{"formula": "Ca5AuZn2", "sg": "I4/mcm", "case": "(001) surface, ending in Au over 2 Ca and, on the other side, ending in 2 Ca over CaZn2", "xc": "r2SCAN", "γ_avg [J/m²]": 0.68, "tensile surface stress averaged over both faces and all in-plane directions [N/m]": -1.5}
{"formula": "stannite CFTS", "case": "(101) surface plane, terminated by a half layer of Sn over S", "xc": "r2SCAN", "γ_avg [J/m²]": 0.58, "tensile surface stress averaged over both faces and all in-plane directions [N/m]": 0.4}
{"formula": "CdZnTe2", "sg": "P3m1", "case": "(10-12) surface, ending in half a plane of Zn over Te", "xc": "r²SCAN+rVV10", "γ_avg [J/m²]": 0.50, "tensile surface stress averaged over both faces and all in-plane directions [N/m]": 0.0}
{"formula": "L12-ordered NiPt3", "case": "(110) surface plane, terminated by NiPt over 2 Pt and, on the other side, terminated by 2 Pt over NiPt", "xc": "r2SCAN", "γ_avg [J/m²]": 2.10, "tensile surface stress averaged over both faces and all in-plane directions [N/m]": 1.9}
{"formula": "ordered Hf0.2Zr0.8C", "sg": "#139", "case": "(101) surface plane, terminated by a half layer of Zr over C, Zr, C, Zr, C and Hf and, on the other side, terminated by a half layer of Zr over C, Zr, C and Hf", "xc": "r2SCAN", "γ_avg [J/m²]": 3.60, "tensile surface stress averaged over both faces and all in-plane directions [N/m]": 0.3}
{"formula": "Mn3Pt", "sg": "#139", "case": "(001) surface plane, terminated by MnPt over 2 Mn and, on the other side, terminated by 2 Mn over MnPt", "xc": "r2SCAN", "γ_avg [J/m²]": 1.85, "tensile surface stress averaged over both faces and all in-plane directions [N/m]": 0.7}
{"formula": "MnCoGa2", "sg": "#123", "case": "(100) surface plane, terminated by Co (out of MnCo) over 2 Ga and, on the other side, terminated by Mn (out of MnCo) over 2 Ga", "xc": "r2SCAN", "γ_avg [J/m²]": 1.71, "tensile surface stress averaged over both faces and all in-plane directions [N/m]": 0.8}
{"formula": "hexagonal perovskite Ba5Ta4O15", "case": "(01-11) surface plane, terminated by BaO over Ba and, on the other side, terminated by Ba over O", "xc": "r2SCAN", "γ_avg [J/m²]": 1.00, "energy of occupied surface states above the valence band maximum [eV]": 0.56, "tensile surface stress averaged over both faces and all in-plane directions [N/m]": 1.4}